Calculated properties

In₄AsP₃ in No. 38, gap: HSE06, wavelength: 589, thickness: 500; r²SCAN with independent particles and HSE06's gap; variation of the optical absorption onset with polarisation 0.03 eV; optical absorption coefficient α at 589 nm 6.39 per μm; photovoltaic efficiency limit for an absorber thickness of 500 nm 29.5 %; ε∞ (IPA) 9.71
La₃Al₅O₁₂ garnet, gap: HSE06, wavelength: 589, thickness: 500; r²SCAN with independent particles and HSE06's gap; variation of the optical absorption onset with polarisation 0.00 eV; optical absorption coefficient α at 589 nm 0.00 per μm; photovoltaic efficiency limit for an absorber thickness of 500 nm 0.0 %; ε∞ (IPA) 3.38; Vd 57.4
Sb₁₆Se₂₁S₃ in No. 2, gap: HSE06, wavelength: 589, thickness: 500; r²SCAN+rVV10 with independent particles and HSE06's gap; variation of the optical absorption onset with polarisation 0.18 eV; optical absorption coefficient α at 589 nm 20.26 per μm; photovoltaic efficiency limit for an absorber thickness of 500 nm 27.8 %; ε∞ (IPA) 14.34
Cu2GaAlTe4 in I-4, gap: HSE06, wavelength: 589, thickness: 500; r²SCAN+rVV10 with independent particles and HSE06's gap; variation of the optical absorption onset with polarisation 0.05 eV; optical absorption coefficient α at 589 nm 4.08 per μm; photovoltaic efficiency limit for an absorber thickness of 500 nm 23.7 %; ε∞ (IPA) 9.03